Calculations on a neutral Sn atom on Ga's site in H-covered GaN(000-1) (H on three top atoms in four, 1.05 nm² cell) with rev-vdW-DF2//r2SCAN+rVV10 (remark: r2SCAN+rVV10 missed its lab check; the polar slab has an unscreened field) yield an E$_{seg}$(6→2), negative = favourable of -0.03 eV and an energy of the atom in the fourth layer relative to the sixth layer of -0.13 eV.